DFT results

According to revM11, B substituting for Zn (site 1 of 6) in AgZn3GaS5 in P1 (1 in 12) has a cell spin magnetic moment of 0.999 μB and a maximum atom-resolved spin moment of 0.336 μB.